Within r2SCAN meta-GGA, LaPt₂ZnSi(100) in P4/nmm, #129 (film thickness 8.4 Å) is found to have an E_surf of 1.15 J m-2.